DFT results

Task: estimate the DFT (PBEsol) result for the AgCuAl2 (110) surface (Pmmm, orthorhombic) (8.2 Å film).
Answer: average DOS within approximately ±0.2 eV of the Fermi level 0.333 states/eV per atom

Q: What does DFT (PBEsol) give for the Ni2GaBi (010) surface (Pmc21, orthorhombic) (18.0 Å film)?
A: The average DOS within approximately ±0.2 eV of the Fermi level is 0.426 states/eV per atom.

Q: What does DFT-LDA give for AgCu2Sn (Cmcm, orthorhombic) (remark: doubtful)?
A: The average DOS within approximately ±0.2 eV of the Fermi level is 0.277 states/eV per atom.

Q: What does DFT (PBEsol) give for the CuZn (11-20) surface (R-3m, rhombohedral) (6.6 Å film)?
A: The average DOS within approximately ±0.2 eV of the Fermi level is 0.379 states/eV per atom.

Task: estimate the r²SCAN+rVV10 result for the FeB-type HfSi (100) surface (13.7 Å film).
Answer: average DOS within approximately ±0.2 eV of the Fermi level 0.453 states/eV per atom

Task: estimate the LDA+SOC result for a film, in (110) orientation, of W (about 9 Å thick, with Mo for the outermost W).
Answer: average DOS within approximately ±0.2 eV of the Fermi level 0.897 states/eV per atom

Task: estimate the DFT (r2SCAN) result for the (100) surface of PtNiSi2 (Pmn21) (5.3 Å film).
Answer: average DOS within approximately ±0.2 eV of the Fermi level 0.433 states/eV per atom

Q: What does DFT-LDA give for the (001) surface of rock-salt ZrN (Fm-3m) (6.8 Å film)?
A: The average DOS within approximately ±0.2 eV of the Fermi level is 0.317 states/eV per atom.

Q: What does DFT-LDA give for the Ag3Zn (010) surface (C2/m, monoclinic) (8.5 Å film)?
A: The average DOS within approximately ±0.2 eV of the Fermi level is 0.318 states/eV per atom.

In experiments on Fe0.5Ni0.5 (alloy, Fm-3m), the ordered moment is 2.6 μB (for Fe, neutron diffraction and magnetometry).
Q: What does PW91 give for NiFe (R-3m, rhombohedral)?
A: The average DOS within approximately ±0.2 eV of the Fermi level is 0.929 states/eV per atom, the average v_F is 3.399 10⁵ m/s, the spin polarization near E_F is -57.61 % and the largest local magnetic moment (spin contribution) is 2.504 μ_B.

Q: What does DFT (r2SCAN) give for HfReSi (P-62m, hexagonal)?
A: The average DOS within approximately ±0.2 eV of the Fermi level is 0.244 states/eV per atom.

Q: What does DFT (r2SCAN) give for the AuTlSe2 (100) surface (I-4m2, tetragonal) (5.5 Å film) (remark: doubtful: the cells may differ in a second way, such as a distortion that only some of them made, so their differences needn't come from the stated change)?
A: The average DOS within approximately ±0.2 eV of the Fermi level is 0.710 states/eV per atom.

Task: estimate the revPBE result for the CuAl (110) surface (P4/mmm, tetragonal) (4.1 Å film).
Answer: average DOS within approximately ±0.2 eV of the Fermi level 0.406 states/eV per atom

Q: What does DFT-LDA give for the (100) surface of Pd2Ni5 (C2/m) (8.3 Å film)?
A: The average DOS within approximately ±0.2 eV of the Fermi level is 1.804 states/eV per atom, the spin polarization near E_F is -72.65 % and the largest local magnetic moment (spin contribution) is 0.739 μ_B.

Task: estimate the DFT (PBE) result for the NbTiN2 (11-20) surface (P3m1, trigonal) (6.4 Å film).
Answer: average DOS within approximately ±0.2 eV of the Fermi level 0.593 states/eV per atom

Q: What does WC give for Zr2CN (R-3m, rhombohedral)?
A: The average DOS within approximately ±0.2 eV of the Fermi level is 0.253 states/eV per atom and the average v_F is 8.156 10⁵ m/s.

Task: estimate the DFT (PBEsol) result for Fe2C (Pnnm).
Answer: average DOS within approximately ±0.2 eV of the Fermi level 0.817 states/eV per atom, spin polarization near E_F -51.12 % and largest local magnetic moment (spin contribution) 1.540 μ_B

Task: estimate the DFT (r2SCAN) result for HfTaNbC3 (Imm2).
Answer: average DOS within approximately ±0.2 eV of the Fermi level 0.280 states/eV per atom

Q: What does DFT (r2SCAN) give for the LaCu2Si2 (100) surface (I4/mmm, tetragonal) (4.1 Å film)?
A: The average DOS within approximately ±0.2 eV of the Fermi level is 0.363 states/eV per atom.

Task: estimate the DFT (PBEsol) result for the anti-CdI2-type Ag2O (11-20) surface (6.2 Å film).
Answer: average DOS within approximately ±0.2 eV of the Fermi level 0.789 states/eV per atom

Task: estimate the PBEsol+D3(BJ) result for a freestanding sheet of C2As2Te (P-3m1, trigonal) (2 layers).
Answer: average DOS within approximately ±0.2 eV of the Fermi level 0.214 states/eV per atom

Task: estimate the DFT-LDA result for a freestanding sheet of α-TiCl3 (2 layers).
Answer: average DOS within approximately ±0.2 eV of the Fermi level 0.802 states/eV per atom, spin polarization near E_F 99.88 % and largest local magnetic moment (spin contribution) 1.034 μ_B

Q: What does LDA (VWN) give for a (001) film of Ta (about 13 Å thick, with In for the outermost Ta)?
A: The average DOS within approximately ±0.2 eV of the Fermi level is 0.754 states/eV per atom.

Task: estimate the MS2 result for the orthorhombic OsB2 (100) surface (8.6 Å film).
Answer: average DOS within approximately ±0.2 eV of the Fermi level 0.233 states/eV per atom

Task: estimate the DFT (PBE) result for the PtCuAl4 (100) surface (I422, tetragonal) (12.2 Å film).
Answer: average DOS within approximately ±0.2 eV of the Fermi level 0.412 states/eV per atom

Q: What does DFT (PBE) give for the (100) surface of RuPb2 (P42/mnm) (16.8 Å film) (remark: doubtful)?
A: The average DOS within approximately ±0.2 eV of the Fermi level is 0.425 states/eV per atom.

Q: What does DFT (PBEsol) give for a film, in (0001) orientation, of Ag (about 12 Å thick, with Au for the outermost Ag)?
A: The average DOS within approximately ±0.2 eV of the Fermi level is 0.298 states/eV per atom.

Task: estimate the DFT (PBE) result for a freestanding sheet of HfSeTe (P3m1, trigonal) (3 layers).
Answer: average DOS within approximately ±0.2 eV of the Fermi level 0.172 states/eV per atom

Task: estimate the DFT-LDA result for the NaCl-type LuBi (001) surface (9.3 Å film) (remark: doubtful).
Answer: average DOS within approximately ±0.2 eV of the Fermi level 0.127 states/eV per atom

Q: What does DFT (PBE) give for the PdNiSi2 (010) surface (Pmc21, orthorhombic) (17.5 Å film)?
A: The average DOS within approximately ±0.2 eV of the Fermi level is 0.407 states/eV per atom.

Task: estimate the vdW-DF2 result for the (111) surface of NiSi2 (Fm-3m) (12.4 Å film).
Answer: average DOS within approximately ±0.2 eV of the Fermi level 0.311 states/eV per atom

Q: What does DFT (r2SCAN) give for a film, in (110) orientation, of PtAgCuZn (about 9 Å thick (on the ordered crystal's own axes), with Au for the outermost Ag)?
A: The average DOS within approximately ±0.2 eV of the Fermi level is 0.359 states/eV per atom.